* rhombohedral In3 N5 Sc2 [#160]: PET-OMAD-S (machine-learned potential) formation energy -0.69 eV/atom
* Pt5Zn [P4/mmm], Ni substituting for Pt (site 2 of 3), 1 in 20: DFT-PBEsol density of states within about 0.4 eV of the Fermi level 1.103 states/eV per atom